Simulation summary

Compound, Space group, System, Theory, Remark, Result
ZnAgNiLa₂ (001), "P2₁/m, monoclinic", film 6.9 angstroms in thickness, r²SCAN, -, density of states within about 0.2 eV of the Fermi energy 0.830 states/eV per atom
CuAu₃, "Pmmn, orthorhombic", -, HSE12s, -, density of states within about 0.2 eV of the Fermi energy 0.232 states/eV per atom
PtSrBaGe, "R3m, rhombohedral", -, HSE06, -, density of states within about 0.2 eV of the Fermi energy 0.480 states/eV per atom; average Fermi velocity 3.736 10⁵ m/s
SrMgPd, -, "(100) film, about 8 Å thick, with Ni for the outermost Pd", HSE06, -, density of states within about 0.2 eV of the Fermi energy 0.349 states/eV per atom
Sc₂Fe₂CSn₂, "C2/m, monoclinic", -, r²SCAN, -, density of states within about 0.2 eV of the Fermi energy 0.390 states/eV per atom; spin polarization P close to the Fermi level -13.84 %; maximum local spin moment 2.644 μ_B
Sn₄Cu₂Au, -, "thin film exposing the (0001) face, film thickness ~9 Å, plane indexed on the ordered lattice, In replacing the outermost Sn atoms", PBEsol, -, density of states within about 0.2 eV of the Fermi energy 0.485 states/eV per atom
Cu₉Ag (100), "Cmmm, orthorhombic", film 7.3 angstroms in thickness, MS-B86bl, "doubtful: the k-mesh, or the interpolation on it, may be too coarse", density of states within about 0.2 eV of the Fermi energy 0.308 states/eV per atom
Ag₂SbF₈ (100), "C2/m, monoclinic", film 10.0 angstroms in thickness, PBEsol+D3(BJ), -, density of states within about 0.2 eV of the Fermi energy 0.298 states/eV per atom
ZnRhRuTi, -, "thin film exposing the (110) face, approximately 9 Å thick", HISS+SOC, -, density of states within about 0.2 eV of the Fermi energy 0.402 states/eV per atom
MoVTa, -, "thin film exposing the (100) face, ~8 Å thick, indexed on the ordered crystal's axes", PBEsol, -, density of states within about 0.2 eV of the Fermi energy 0.909 states/eV per atom
Al₃CuRu, "I4mm, tetragonal", -, r²SCAN, -, density of states within about 0.2 eV of the Fermi energy 0.228 states/eV per atom
AgIrLa₂ (112̄0), "R3̄m, rhombohedral", film 4.2 angstroms in thickness, PBEsol, -, density of states within about 0.2 eV of the Fermi energy 0.699 states/eV per atom
Sn₂In₂Ag₅ (010), "P1̄, triclinic", film 10.2 angstroms in thickness, HSE06, doubtful, density of states within about 0.2 eV of the Fermi energy 0.280 states/eV per atom
CuAg₂SbSe₄ (100), "I4̄2m, tetragonal", film 5.7 angstroms in thickness, PBEsol, -, density of states within about 0.2 eV of the Fermi energy 0.487 states/eV per atom
AlCuNiIr, -, "thin film exposing the (110) face, ~8 Å thick, outermost Al replaced by Ga", HSE06, -, density of states within about 0.2 eV of the Fermi energy 0.349 states/eV per atom
Al₄PdY₅ (110), "P4/mmm, tetragonal", film 7.5 angstroms in thickness, PBEsol, -, density of states within about 0.2 eV of the Fermi energy 1.076 states/eV per atom